LiInSi2O6 pyroxene, Sb_Si center, site fraction 1/8
functional: DD-RSH-CAM
calculated E_LUMO − E_HOMO: 3.796 eV
net magnetic moment of the simulation cell (spin only): 1 Bohr magnetons
largest atomic spin magnetic moment: 0.366 Bohr magnetons

C15 ZrMo2, Nb_Zr center, site fraction 1/8
functional: HSE06
remark: doubtful: it includes the strain energy of another functional's geometry
substitution energy: 0.5 eV

Sc6In2O (Fm-3m), (111) slab, 5.1 Å thick film
functional: r²SCAN+D3(BJ)
work function Φ: 4.0 eV

RbCaF3 (P4/mbm)
functional: HSE06
calculated largest gap near EF: 8.757 eV
calculated E_LUMO − E_HOMO: 8.757 eV
experimental value: RbCaF3 (Pm-3m): band gap = 10.9 eV

Ba2Mg4InGa3 (P-4m2)
functional: HISS
density of states within about 0.4 eV of the Fermi energy: 0.512 states/eV per atom

LiO (Pnma), (001) surface, 12.3 Å film
functional: HISS
valence band maximum below the vacuum level: 5.7 eV

Zr2MoRh (Fm-3m)
functional: PBEsol
formation energy from the elements: -0.4 eV per atom

AgBiSF2 (Cmcm), (110) slab, 11.0 Å thick film
functional: HSE03
remark: doubtful: the cells may differ in a second way, such as a distortion that only some of them made, so their differences needn't come from the stated change
calculated bandgap energy: 3.6 eV

La8CoCu2 (C2/m), Ni_Cu center, site fraction 1/6
functional: MACE-MPA-0 (machine-learned potential)
substitution energy: -0.4 eV

TaAl (P6_3/mmc)
functional: PBEsol
calculated bandgap energy: 0.0 eV
experimental value: TaAl (phase not stated): band gap = 0 eV (metallic, no gap)

zircon-type EuCrO4, (110) slab, 5.2 Å thick film
functional: HISS
valence band maximum below the vacuum level: 5.4 eV

K3ScV2O8 (P-3m1), Ba substituting for K (12-fold site), 16.7% Ba
functional: HSE06
calculated largest gap near EF: 4.321 eV
calculated E_LUMO − E_HOMO: 0.000 eV
net magnetic moment of the simulation cell (spin only): 1 Bohr magnetons
largest atomic spin magnetic moment: 0.304 Bohr magnetons

NiCo2Se4 (C2/m), (010) surface, 5.3 Å film
functional: PBEsol
⟨dNN⟩: 2.280 angstrom
film thickness measured between the outermost atomic centers: 4.000 angstrom
shortest nearest-neighbor distance: 2.243 angstrom

Ag7Al (I4/mmm), (100) slab, 4.0 Å thick film
functional: HSEsol
density of states within about 0.2 eV of the Fermi energy: 0.293 states/eV per atom

Au4Ag3In2 (C2/m)
functional: PET-MAD-S 1.6 (machine-learned potential)
mean atomic volume: 18 Å3/atom

Pd2TeSe6 (P-31m), (11-20) slab, 6.7 Å thick film
functional: PBEsol
calculated lowest direct band-gap energy E_dir: 0.588 eV